At the LAK on r2SCAN geometries level, a Zn atom (bonded to 4 O; 2.93 Å from the defect) at interstitial H (charge -1; as H on metal; nearest metals Zn at 1.7 Å, In at 1.8 Å, Zn at 2.9 Å, In at 3.2 Å and Ga at 3.3 Å) in amorphous InGaZnO4 of low density (4.75 g/cm³) (remark: such values missed their lab check; a learned potential made the glass; usually not the lowest form at this charge) shows a ⁶⁷Zn quadrupole coupling constant (C_Q) of 33.4 MHz.